1. Zr2CoCu in Fm-3m: r2SCAN solar absorption efficiency of a flat surface 45 %, quasi-static Q_LSPR (−ε1/ε2) at 633 nm 0.04, optical reflectance for 633 nm light 49 %, luminous transmittance T_lum at a film thickness of 10 nm 34 %
2. RbTlWO4 in C2: r2SCAN E_f -2.1 eV/atom
3. Hf2BBi in R-3m: r²SCAN+rVV10 net spin moment 0.0 μB/atom
4. Ca4MgSi2N6 in Fddd: r2SCAN density 3.08 g/cm^3, energy relative to competing phases -6 meV per atom, cohesive energy Ec 5.03 eV/atom
5. SrPb(CO3)2 in R3m: r2SCAN E_f -2.0 eV/atom
6. MgZr2S3 in P-3m1: r²SCAN, for the best-conducting or the mean polarisation (remark: above a zero of ε1 at 2.98 eV that is too damped to count) lowest plasmon resonance energy (max-conductivity or avg. polarization) 20.06 eV
7. SrBC3N3 in R-3c: r²SCAN, of the electrons alone, at long wavelengths real part of the refractive index 2.030, birefringence Δn 0.329
8. CuTiTe2 in P3m1: r2SCAN root-mean-square band velocity at EF 1.47 10⁵ m/s, plasma frequency anisotropy ωp,mid/ωp,min 1.7
9. AcCu2Al2 in I4/mmm: r2SCAN solar absorption efficiency of a flat surface 37 %, quasi-static Q_LSPR (−ε1/ε2) at 555 nm 0.05, optical reflectance for 555 nm light 52 %, visible light transmission (VLT) at 10 nm film thickness 27 %, reflectance contrast between polarisations at 555 nm 15 points, ωp,mid/ωp,max (principal values) 1
10. Na4HgBi2 in R-3m: optB88-vdW E_f -0.3 eV/atom
11. Ag3SeBr in P21/m: the Wannier-Mott model (on r²SCAN's masses and permittivity) Wannier-Mott exciton radius 7.6 Å, exciton binding energy in the hydrogenic Wannier model 0.106 eV
12. MnCuAs2 in P-3m1: r2SCAN net spin moment 0.0 μB/atom
13. HgPb2 in I4/mmm: r2SCAN atomic volume 29 Å3/atom
14. Mg2TiPd3 in P-3m1, wavelength: 633, thickness: 10: PBEsol, from the optical spectrum free-carrier plasma frequency ωp 4.66 eV
15. CsLuSn2O6 in Cmcm: r2SCAN ε_inf 2.92, min. optical phonon freq. (Γ point) 14 cm-1, highest zone-centre phonon wavenumber with the longitudinal-optical (LO) correction 581 cm-1
16. K3Li(SO4)2 in P-3m1: r2SCAN atomic volume 14 Å3/atom